Calculated properties

Within HISS, O on C's site near the interface of SiO2 on the polar faces of 4H-SiC (0.1 Å into the amorphous SiO2 from interface 2, the C face, (000-1), of 4H-SiC against SiO2, at a site bonded to 4 Si) (remark: one site in one model; the same calculation in HSE06 missed its lab check) is found to have a trap energy ET − EV for the +2/+1 transition, with EV of 4H-SiC of 1.97 eV and a trap energy ET − EV for the +1/0 transition, with EV of 4H-SiC of 2.14 eV.